Calculated properties

* tetragonal Ni3Cu [I4/mmm, tetragonal]: r²SCAN imaginary dielectric function ε2 (interband only) at 3 eV 9.9, imaginary dielectric function ε2 (interband only) at 5 eV 4.4
* rhombohedral MgAg6Ga8 [R-3, rhombohedral]: r²SCAN imaginary dielectric function ε2 (interband only) at 0.5 eV 144, imaginary dielectric function ε2 (interband only) at 0.75 eV 82, imaginary dielectric function ε2 (interband only) at 1 eV 67, imaginary dielectric function ε2 (interband only) at 1.25 eV 46, imaginary dielectric function ε2 (interband only) at 1.5 eV 37, imaginary dielectric function ε2 (interband only) at 2 eV 27
* tetragonal La4Ni3Bi8 [P-4m2, tetragonal]: r²SCAN+rVV10 imaginary dielectric function ε2 (interband only) at 3 eV 12, imaginary dielectric function ε2 (interband only) at 5 eV 9.1
* monoclinic BaPtSi [P21/c, monoclinic]: r²SCAN imaginary dielectric function ε2 (interband only) at 0.5 eV 33, imaginary dielectric function ε2 (interband only) at 0.75 eV 26, imaginary dielectric function ε2 (interband only) at 1 eV 24, imaginary dielectric function ε2 (interband only) at 1.25 eV 21, imaginary dielectric function ε2 (interband only) at 1.5 eV 19, imaginary dielectric function ε2 (interband only) at 2 eV 11
* ZnPd2PtO6 [Cmmm]: r²SCAN imaginary dielectric function ε2 (interband only) at 3 eV 9.8, imaginary dielectric function ε2 (interband only) at 5 eV 4.4
* Mg2Cu2AgZn5 [P4/mbm]: r²SCAN imaginary dielectric function ε2 (interband only) at 0.5 eV 130, imaginary dielectric function ε2 (interband only) at 0.75 eV 91, imaginary dielectric function ε2 (interband only) at 1 eV 65, imaginary dielectric function ε2 (interband only) at 1.25 eV 46, imaginary dielectric function ε2 (interband only) at 1.5 eV 35, imaginary dielectric function ε2 (interband only) at 2 eV 17
* tetragonal TiNbSn4 [I4/mcm, tetragonal]: r²SCAN imaginary dielectric function ε2 (interband only) at 0.5 eV 47, imaginary dielectric function ε2 (interband only) at 0.75 eV 50, imaginary dielectric function ε2 (interband only) at 1 eV 42, imaginary dielectric function ε2 (interband only) at 1.25 eV 31, imaginary dielectric function ε2 (interband only) at 1.5 eV 25, imaginary dielectric function ε2 (interband only) at 2 eV 17
* orthorhombic Y2AgGe [Amm2, orthorhombic]: r²SCAN imaginary dielectric function ε2 (interband only) at 3 eV 8.6, imaginary dielectric function ε2 (interband only) at 5 eV 11
* monoclinic AgZnGa4 [P2/c, monoclinic]: r²SCAN imaginary dielectric function ε2 (interband only) at 0.5 eV 177, imaginary dielectric function ε2 (interband only) at 0.75 eV 104, imaginary dielectric function ε2 (interband only) at 1 eV 72, imaginary dielectric function ε2 (interband only) at 1.25 eV 51, imaginary dielectric function ε2 (interband only) at 1.5 eV 40, imaginary dielectric function ε2 (interband only) at 2 eV 30
* Mg2RhAl4Ge2 [I4/mmm]: r²SCAN imaginary dielectric function ε2 (interband only) at 0.5 eV 16, imaginary dielectric function ε2 (interband only) at 0.75 eV 18, imaginary dielectric function ε2 (interband only) at 1 eV 10, imaginary dielectric function ε2 (interband only) at 1.25 eV 11, imaginary dielectric function ε2 (interband only) at 1.5 eV 10, imaginary dielectric function ε2 (interband only) at 2 eV 21
* Cu2MgSbSe4 [I-42m]: r²SCAN+rVV10 imaginary dielectric function ε2 (interband only) at 3 eV 8.5, imaginary dielectric function ε2 (interband only) at 5 eV 6.6
* tetragonal SrNi4Al8 [I4/mmm, tetragonal]: r²SCAN imaginary dielectric function ε2 (interband only) at 3 eV 20, imaginary dielectric function ε2 (interband only) at 5 eV 9.6
* tetragonal SrPd2AuGe [P4/nmm, tetragonal]: r²SCAN imaginary dielectric function ε2 (interband only) at 3 eV 10, imaginary dielectric function ε2 (interband only) at 5 eV 4.1
* tetragonal CoNi6Pd [P4/mmm, tetragonal]: r²SCAN imaginary dielectric function ε2 (interband only) at 3 eV 10, imaginary dielectric function ε2 (interband only) at 5 eV 4.4
* orthorhombic BiGaO4 [Cmmm, orthorhombic]: r²SCAN imaginary dielectric function ε2 (interband only) at 3 eV 2.6, imaginary dielectric function ε2 (interband only) at 5 eV 2.6
* cubic FeIrAl2 [Fm-3m, cubic]: r²SCAN imaginary dielectric function ε2 (interband only) at 3 eV 9.9, imaginary dielectric function ε2 (interband only) at 5 eV 6.4
* tetragonal Sr2Cu4Zn3Ga [P-4m2, tetragonal]: r²SCAN imaginary dielectric function ε2 (interband only) at 0.5 eV 101, imaginary dielectric function ε2 (interband only) at 0.75 eV 58, imaginary dielectric function ε2 (interband only) at 1 eV 41, imaginary dielectric function ε2 (interband only) at 1.25 eV 35, imaginary dielectric function ε2 (interband only) at 1.5 eV 26, imaginary dielectric function ε2 (interband only) at 2 eV 13
* orthorhombic V12PtSi3 [Pmmm, orthorhombic]: r²SCAN imaginary dielectric function ε2 (interband only) at 0.5 eV 115, imaginary dielectric function ε2 (interband only) at 0.75 eV 65, imaginary dielectric function ε2 (interband only) at 1 eV 56, imaginary dielectric function ε2 (interband only) at 1.25 eV 48, imaginary dielectric function ε2 (interband only) at 1.5 eV 46, imaginary dielectric function ε2 (interband only) at 2 eV 33
* trigonal Ti6O2N [P-31m, trigonal]: r²SCAN imaginary dielectric function ε2 (interband only) at 0.5 eV 31, imaginary dielectric function ε2 (interband only) at 0.75 eV 35, imaginary dielectric function ε2 (interband only) at 1 eV 29, imaginary dielectric function ε2 (interband only) at 1.25 eV 24, imaginary dielectric function ε2 (interband only) at 1.5 eV 22, imaginary dielectric function ε2 (interband only) at 2 eV 21
* SrCuAs2 [P4/nmm]: r²SCAN imaginary dielectric function ε2 (interband only) at 3 eV 5.9, imaginary dielectric function ε2 (interband only) at 5 eV 7.6
* tetragonal Hf4PtAg [P4/mmm, tetragonal]: r²SCAN imaginary dielectric function ε2 (interband only) at 0.5 eV 51, imaginary dielectric function ε2 (interband only) at 0.75 eV 43, imaginary dielectric function ε2 (interband only) at 1 eV 31, imaginary dielectric function ε2 (interband only) at 1.25 eV 28, imaginary dielectric function ε2 (interband only) at 1.5 eV 29, imaginary dielectric function ε2 (interband only) at 2 eV 21
* Au2InTe4 [I41/amd]: r²SCAN+rVV10 imaginary dielectric function ε2 (interband only) at 0.5 eV 3.9, imaginary dielectric function ε2 (interband only) at 0.75 eV 0.95, imaginary dielectric function ε2 (interband only) at 1 eV 1.6, imaginary dielectric function ε2 (interband only) at 1.25 eV 9.3, imaginary dielectric function ε2 (interband only) at 1.5 eV 13, imaginary dielectric function ε2 (interband only) at 2 eV 17
* Heusler ScPd2In [Fm-3m]: r²SCAN imaginary dielectric function ε2 (interband only) at 0.5 eV 37, imaginary dielectric function ε2 (interband only) at 0.75 eV 24, imaginary dielectric function ε2 (interband only) at 1 eV 18, imaginary dielectric function ε2 (interband only) at 1.25 eV 30, imaginary dielectric function ε2 (interband only) at 1.5 eV 11, imaginary dielectric function ε2 (interband only) at 2 eV 4.8
* MgZr2C [P63/mmc]: r²SCAN imaginary dielectric function ε2 (interband only) at 0.5 eV 31, imaginary dielectric function ε2 (interband only) at 0.75 eV 20, imaginary dielectric function ε2 (interband only) at 1 eV 23, imaginary dielectric function ε2 (interband only) at 1.25 eV 25, imaginary dielectric function ε2 (interband only) at 1.5 eV 16, imaginary dielectric function ε2 (interband only) at 2 eV 9.3